First-principles data

hydroxylated α-Al2O3(0001), with 15.3 bridging OH per nm², Cl atom (in Cl3Ta; bonded to Ta) of the adsorbed product of the step O-H* + O-TaCl4* → (O)2TaCl3* + HCl (earlier: TaCl5 binds at O-H and loses Cl as HCl), coverage 0.73 per nm²
functional: PBEsol ΔSCF on r²SCAN+rVV10 geometries
remark: not checked against measurements; the product may have lower forms
core-level Cl 2p3/2 binding-energy shift (relative to Cl bonded to Ta in gaseous TaCl5, a mean over 5 such atoms): -2.74 eV

a-HfO2 (6.7 OH/nm²), Cl atom (bonded to Sn, and to Hf of the surface) of intact adsorbed SnCl4, surface coverage 0.84 nm⁻²
functional: r²SCAN ΔSCF on r²SCAN+rVV10 geometries
remark: not checked against measurements; one small patch, and a learned potential made the glass
core-level Cl 2p3/2 binding-energy shift (relative to Cl bonded to Sn in gaseous SnCl4): -3.07 eV
initial-state part of the Cl 2p3/2 shift (relative to Cl bonded to Sn in gaseous SnCl4): -1.87 eV
final-state (screening) part of the Cl 2p3/2 shift (relative to Cl bonded to Sn in gaseous SnCl4): -1.20 eV